Calculated properties

Task: estimate the r²SCAN result for IrPtRhTi (Pmmm) (uniaxial strain ε = +1.5% along [100]).
Answer: cell volume per atom 14 Å³/atom

Q: What does PBEsol give for LaZr2Ir2 (I4/mmm)?
A: The density of states within about 0.2 eV of the Fermi energy is 0.726 states/eV per atom, the G_VRH is 32.97 GPa, the VRH Young's modulus is 91.52 GPa, the stiffness matrix element C11 is 190.3 GPa, the stiffness matrix element C12 is 108.3 GPa and the stiffness matrix element C13 is 112.0 GPa.